{"formula": "MnScSi", "sg": "P-62m, No. 189", "xc": "SCAN", "maximum local magnetic moment [μ_B]": 3.36, "saturation magnetisation μ_0M_s [T]": 0.00, "abs(P(EF)) [%]": 0.00, "energy of the lowest non-ferromagnetic order relative to the ferromagnetic state [meV per magnetic atom]": -79}
{"formula": "Co16OsPt15", "sg": "P4/mmm, No. 123", "xc": "r2SCAN", "D_calc [g cm⁻³]": 15.79, "E_compound − E_competing phases [meV per atom]": 42, "E_coh [eV per atom]": 5.37, "D(EF) [per eV per atom]": 0.79}
{"formula": "Ba2LaO7V2", "sg": "I4/mmm, No. 139", "xc": "r2SCAN", "D_calc [g cm⁻³]": 6.40, "E_compound − E_competing phases [meV per atom]": 7, "E_coh [eV per atom]": 6.21}
{"formula": "As30B28GeNiSi3", "sg": "Cm, No. 8", "xc": "r2SCAN", "D_calc [g cm⁻³]": 5.15, "E_coh [eV per atom]": 4.55}
{"formula": "Ni4SiY(110) slab", "sg": "Cmmm, No. 65", "xc": "RPBE", "remark": "on the YNi side of (110), nearest to Ni", "RPBE energy barrier for dissociative chemisorption of N2(g) [eV]": 0.37, "activation barrier Ea for N2(ads) dissociation calculated with the RPBE functional [eV]": 1.41, "N2 dissociation TS energy (RPBE) [eV]": 0.37, "DFT-RPBE energy of side-by-side N2 dissociation products [eV]": -0.24}
{"formula": "AlGaLi2S4", "sg": "I-4, No. 82", "xc": "HSE06", "enthalpy of formation [eV per atom]": -1.29}
{"formula": "Ca2O13Sr3V3(010) slab", "sg": "P-1, No. 2", "xc": "r2SCAN+U", "E_ads(H) on an anion [eV]": 0.40}
{"formula": "Cu2GeSiTiZr", "sg": "I4mm, No. 107", "xc": "r2SCAN", "magnetization M [μ_B/atom]": 0.00}
{"formula": "Ac2Ba2GeSSe2", "sg": "Pmma, No. 51", "xc": "r2SCAN+rVV10", "bulk modulus B [GPa]": 50}
{"formula": "Fe6AlGe", "sg": "P4/mmm", "xc": "r2SCAN", "bulk modulus B [GPa]": 159}
{"formula": "P2Se6Zr", "sg": "R3, No. 146", "xc": "optB86b-vdW", "magnetization M [μ_B/atom]": 0.00}
{"formula": "Zr", "sg": "Cmcm, No. 63", "expt.": "Zr (α (hcp), P63/mmc): mean surface energy 1.9 J/m²", "xc": "r2SCAN", "average surface energy γ_avg of the Wulff particle [J/m²]": 1.74, "Wulff area fraction of the main facet family [%]": 21, "Wulff shape flatness": 1.02, "Wulff shape elongation": 1.02, "equilibrium morphology sphericity": 0.96, "formation energy of a 5-nanometer particle [eV per atom]": 0.343}
{"formula": "Sc4HfSiO4(AsO4)4", "sg": "Imma", "xc": "r2SCAN", "D_calc [g cm⁻³]": 4.89, "E_compound − E_competing phases [meV per atom]": 22, "E_coh [eV per atom]": 5.83}
{"formula": "O3RhY", "sg": "Cmcm, No. 63", "xc": "r2SCAN", "volume [Å³/atom]": 11.2}
{"formula": "Al2CuHO4", "sg": "R-3m, No. 166", "xc": "r2SCAN+U", "shear modulus μ [GPa]": 85, "Young's modulus [GPa]": 222}
{"formula": "AlCY2(10-11) slab", "sg": "P63/mmc, No. 194", "xc": "r2SCAN", "remark": "perhaps lowered by a distortion", "surface energy [J/m²]": 0.72}
{"formula": "Tl(OH)F2·H2O(20-1) slab", "sg": "Cm, No. 8", "xc": "r2SCAN+rVV10", "remark": "may be polar", "surface energy [J/m²]": 0.59}
{"formula": "CsFeOsSc4Te2", "sg": "Cmmm, No. 65", "xc": "r2SCAN", "D_calc [g cm⁻³]": 5.37, "E_compound − E_competing phases [meV per atom]": 191, "E_coh [eV per atom]": 4.44, "D(EF) [per eV per atom]": 0.20}
{"formula": "Ge5N18Ti10", "sg": "Cm, No. 8", "xc": "r2SCAN", "volume [Å³/atom]": 10.6}
{"formula": "Ga5LaPb", "sg": "P4/nmm, No. 129", "xc": "PBEsol", "bulk modulus B [GPa]": 49}
{"formula": "Am2O5Sr2", "sg": "Cmcm, No. 63", "xc": "r2SCAN", "remark": "the magnetic order is undecided", "maximum local magnetic moment [μ_B]": 5.35, "saturation magnetisation μ_0M_s [T]": 0.94, "energy of the lowest non-ferromagnetic order relative to the ferromagnetic state [meV per magnetic atom]": 1}
{"formula": "CuNb5O20Sc4", "sg": "P2/c, No. 13", "xc": "r2SCAN", "enthalpy of formation [eV per atom]": -3.06}
{"formula": "Cl36CuPu6Rb5", "sg": "R3, No. 146", "xc": "r2SCAN+U", "remark": "the magnetic order is undecided", "maximum local magnetic moment [μ_B]": 3.41, "saturation magnetisation μ_0M_s [T]": 0.04, "energy of the lowest non-ferromagnetic order relative to the ferromagnetic state [meV per magnetic atom]": -1}
{"formula": "In2O7Si2", "sg": "P21/c, No. 14", "xc": "r2SCANh", "magnetization M [μ_B/atom]": 0.00}
{"formula": "P6Pt4Sr", "sg": "P21/c, No. 14", "xc": "HSE06", "calculated band gap [eV]": 0.00}
{"formula": "NbPt5Si", "sg": "P4/mmm", "xc": "r2SCAN+rVV10", "enthalpy of formation [eV per atom]": -0.71}
{"formula": "AuHgRe2Ti3", "sg": "Cmmm, No. 65", "xc": "r2SCAN", "D_calc [g cm⁻³]": 13.33, "E_compound − E_competing phases [meV per atom]": 26, "E_coh [eV per atom]": 5.12, "D(EF) [per eV per atom]": 0.34}
{"formula": "In4S20Sn3Ta3(001) slab", "sg": "P1, No. 1", "xc": "r2SCAN", "surface energy [J/m²]": 0.03}
{"formula": "Mn2O3", "sg": "P-31c, No. 163", "expt.": "Mn2O3 (phase not stated): density 4940 kg/m³", "xc": "r2SCAN+U", "D_calc [g cm⁻³]": 5.09}
{"formula": "Be9Cu2Pt(103) slab", "sg": "P-4m2, No. 115", "xc": "r2SCAN", "surface energy [J/m²]": 2.32}
{"formula": "NiV3(211) slab", "sg": "Pm-3n, No. 223", "xc": "r2SCAN", "surface energy [J/m²]": 2.75}
{"formula": "HMoN3Si", "sg": "R3m, No. 160", "xc": "r2SCAN+D4", "shear modulus μ [GPa]": 61, "Young's modulus [GPa]": 158}